DFT results

Calculations on Y₃GaTe₂ (space group C2/m, #12) (temperature: 300, grain: 20, mass of: Y, mass: 18.0) with Boltzmann equation in r2SCAN, with Y's mass set to 18 (remark: without scattering by electrons; metallic, and in good metals electrons carry most of the heat; the lattice part leaves out scattering by electrons, so may be too high) yield a κl,avg (300 K, BTE, r2SCAN, mass of one element modified) of 10.93 W/mK, a lattice thermal conductivity along the most conductive direction at 300 K (BTE, r2SCAN, atomic mass of one element changed) of 12.13 W/mK, a minimum over directions of the lattice thermal conductivity κl at 300 K from r2SCAN Boltzmann transport with mass substitution on one element of 10.17 W/mK, a κL,max/κL,min at 300 K (r²SCAN, BTE, mass of one element modified) of 1.19, an orientationally averaged lattice thermal conductivity κl at 300 K with monoisotopic elements and mass substitution on one species (Peierls–Boltzmann equation, r2SCAN) of 12.72 W/mK and a κph,a (300 K, r2SCAN BTE, modified mass for one atomic species) of 11.72 W/mK.
Calculations on Ge5Se6 (space group C2/m) with r2SCAN yield a magnetic moment per atom of 0.00 μ_B/atom.